* Cu-Ga compound Cu3Ga (No. 194), (0001)-oriented surface, 6.4 Å film: DFT-PBE surface formation energy 1.07 J m-2
* Ti-Cu-Al compound Ti2CuAl (No. 47), neutral V_Cu defect, 32-atom cell: WC DOS near EF (about ±0.4 eV) 0.981 states/eV per atom